Calculated properties

PBEsol gives triclinic CdInLiSeTe2 (space group No. 1) a bulk elastic modulus of 30 GPa.
PET-OMat-S (machine-learned potential) gives tetragonal Mn3MoTi2 (space group No. 123) a bulk elastic modulus of 192 GPa.